Computed values

DFT (PBE) predicts that Mg4Pr5Mn2 [Pbam] has a formation enthalpy of 0.05 eV/atom.
SevenNet-0 (machine-learned potential) gives GaAl3As3Sb [Ima2] a formation enthalpy of -0.38 eV/atom.
revTPSS predicts that LaInSeTe [R3m] (remark: doubtful: it includes the strain energy of another functional's geometry) has a formation enthalpy of -1.19 eV/atom.
DFT (PBEsol) predicts that LaB3O6 [C2] (remark: doubtful: it includes the strain energy of another functional's geometry) has a formation enthalpy of -2.78 eV/atom.
PBEsol+D3(BJ) predicts that hexagonal AlB₂Sb₃ [P6̄m2, #187] (remark: doubtful: it includes the strain energy of another functional's geometry) has a formation enthalpy of 0.58 eV/atom.
DFT (PBEsol) predicts that Na3GaO3 [C2/m] has a formation enthalpy of -1.67 eV/atom.
DFT-LDA predicts that cubic NaAu₂ [Fd3̄m, #227] has a formation enthalpy of -0.32 eV/atom.
r2SCAN meta-GGA gives tetragonal LaYGa₂O₆ [P4/mmm, #123] a formation enthalpy of -2.84 eV/atom.
r2SCAN+D3(BJ) gives tetragonal Na₂La₂Zr₃O₁₀ [I4/mmm, #139] a formation enthalpy of -3.35 eV/atom.
RPBE predicts that tetragonal Pb₂ZrHfO₆ [P4mm, #99] has a formation enthalpy of -2.52 eV/atom.
DFT (PBEsol) predicts that orthorhombic In₃P₂As [Imm2, #44] has a formation enthalpy of -0.20 eV/atom.
rev-vdW-DF2 gives hexagonal ZrSeTe [P6₃mc, #186] a formation enthalpy of -1.01 eV/atom.
LAK gives rhombohedral TiTaNb₂N₄ [R3̄m, #166] (remark: doubtful: it includes the strain energy of another functional's geometry) a formation enthalpy of -1.17 eV/atom.
PW91 predicts that trigonal ordered In₀.₇₅Al₀.₂₅N [P3m1, #156] (remark: doubtful: it includes the strain energy of another functional's geometry) has a formation enthalpy of -0.22 eV/atom.
WC gives hexagonal NiMo [P6̄m2, #187] a formation enthalpy of 0.14 eV/atom.
DFT-LDA gives monoclinic HfSnS₂Se₂ [P2/m, #10] (remark: doubtful: it includes the strain energy of another functional's geometry) a formation enthalpy of -0.91 eV/atom.
DFT-LDA gives rhombohedral ordered Mg₀.₆Zn₀.₄O [R3̄m, #166] (remark: doubtful: it includes the strain energy of another functional's geometry) a formation enthalpy of -2.31 eV/atom.
DFT (PBE) gives orthorhombic ordered Hf₀.₂₅Ti₀.₇₅Si [Pmmm, #47] (remark: doubtful: it includes the strain energy of another functional's geometry) a formation enthalpy of -0.48 eV/atom.
PW91 predicts that tetragonal tungsten trisulfide [P4/ncc, #130] (remark: doubtful: it includes the strain energy of another functional's geometry) has a formation enthalpy of -0.34 eV/atom.
DFT (PBEsol) predicts that diaspore (HAlO₂) has a formation enthalpy of -2.43 eV/atom. Experimentally, it has a formation enthalpy of -1998.9 kJ/mol for Al2O3(H2O) (diaspore, 298 K).
DFT (PBEsol) predicts that orthorhombic SrPbHfTiO₆ [Pmmm, #47] (remark: doubtful: it includes the strain energy of another functional's geometry) has a formation enthalpy of -2.85 eV/atom.
PET-MAD-S 1.6 (machine-learned potential) predicts that hexagonal TaSiC₂ [P6₃mc, #186] has a formation enthalpy of -0.04 eV/atom.
PW91 gives rhombohedral ordered Ge₀.₂Si₀.₈C [R3m, #160] (remark: doubtful: it includes the strain energy of another functional's geometry) a formation enthalpy of -0.10 eV/atom.
vdW-DF-cx gives tetragonal CuBiO₂ [P4mm, #99] (remark: doubtful: it includes the strain energy of another functional's geometry) a formation enthalpy of -0.81 eV/atom.